DFT results

- orthorhombic ordered Sn₀.₅Si₀.₅O₂ (space group Cmmm), +1.6% biaxial strain parallel to (100): DFT-PBE longest distance from Sn to its first shell of neighbours 2.142 Å, strain normal to the (100) plane -0.764 %
- monoclinic MgSnZn₂O₄ (space group Cm), [001] axis strained uniaxially by +3%: rev-vdW-DF2 longest distance from Sn to its first shell of neighbours 2.343 Å, mean transverse strain -0.834 %
- monoclinic ordered Sn₀.₁₂₅Ge₀.₈₇₅Se (space group Cm), [100] axis strained uniaxially by +2%: rev-vdW-DF2 longest distance from Sn to its first shell of neighbours 2.814 Å, mean transverse strain -0.552 %
- orthorhombic SnSi₂Ge₃ (space group Imm2), [001] axis strained uniaxially by +0.5%: DFT (r2SCAN) longest distance from Sn to its first shell of neighbours 2.646 Å, mean transverse strain -0.133 %
- orthorhombic Ni₃Cu₃Sn₂ (space group Pmm2): DFT-PBE longest distance from Sn to its first shell of neighbours 2.756 Å
- monoclinic CdSnO₃ (space group C2/m), -1% biaxial strain parallel to (010): DFT-PBEsol longest distance from Sn to its first shell of neighbours 2.221 Å, strain normal to the (010) plane 0.682 %
- orthorhombic Hf₂SnGeO₈ (space group Cmmm): DFT-PBEsol longest distance from Sn to its first shell of neighbours 2.098 Å
- SnGe5N8 (space group Pm), -2.4% biaxial strain in the (001) plane: DFT (r2SCAN) longest distance from Sn to its first shell of neighbours 2.024 Å, strain normal to the (001) plane 1.730 %
- orthorhombic ZrSnO₄ (space group Cmmm): DFT-PBEsol longest distance from Sn to its first shell of neighbours 2.084 Å
- orthorhombic Ag₅CuSn₂ (space group Pmm2), [010] axis strained uniaxially by -0.5%: DFT (r2SCAN) longest distance from Sn to its first shell of neighbours 3.053 Å, mean transverse strain 0.179 %
- monoclinic SnTiMoTe₆ (space group Cm), -0.5% biaxial strain parallel to (001): rev-vdW-DF2 longest distance from Sn to its first shell of neighbours 3.033 Å, strain normal to the (001) plane 0.221 %
- Si6C4SnGe (space group P1), +1% biaxial strain in the (001) plane: DFT (r2SCAN) longest distance from Sn to its first shell of neighbours 2.528 Å, strain normal to the (001) plane -0.625 %